First-principles data

## Co$_{16}$ZnSi$_{15}$ [Fm-3m]
r²SCAN results
E$_{form}$: -0.35 eV atom⁻¹

## Ta$_{3}$Fe$_{8}$Ga [P3m1]
r²SCAN results
V/N: 13.2 A^3/atom

## Ba$_{3}$Cr$_{2}$S$_{6}$ [R-3c]
r²SCAN results
B$_{0}$: 58 GPa

## Y$_{7}$Sn$_{3}$C$_{2}$(001) surface [I4/mmm]
r2SCAN+rVV10 results
workfunction: 3.11 eV

## zincochromite (ZnCr$_{2}$O$_{4}$)
r2SCAN+U results
modulus of elasticity in shear: 79 GPa
elastic modulus (E): 209 GPa

## AgCuCdSiS$_{4}$ [Pc], neutral S vacancy (V$_\text{S}$)
r²SCAN results
change in net magnetic moment per vacancy: 0.00 μ_B

## ordered inverse spinel Zn$_{2}$TiO$_{4}$(100) surface
r2SCAN+rVV10 results
surface energy per unit area: 1.49 J/m^2

## ScZr$_{5}$N$_{6}$ [C2/m]
r²SCAN results
modulus of elasticity in shear: 163 GPa
elastic modulus (E): 404 GPa

## Nb$_{3}$As [P4$_{2}$/n]
r²SCAN results
net spin moment: 0.00 μB/atom

## V$_{2}$IrB$_{2}$(031) surface [Pnnm]
r²SCAN results
surface energy per unit area: 2.99 J/m^2

## MgZn$_{3}$O$_{4}$ [Pmn2$_{1}$]
r²SCAN results
V/N: 11.8 A^3/atom

## corundum-type In$_{2}$O$_{3}$ [R-3c], start: r²SCAN
G₀W₀@r2SCAN results
lowest direct E$_{g}$^QP (G0W0 from r2SCAN): 3.12 eV
direct QP gap minus fundamental QP gap (G_0W_0 from r2SCAN): 0.04 eV
experiment: In2O3 (cubic bixbyite, Ia-3): optical gap = 3.75 eV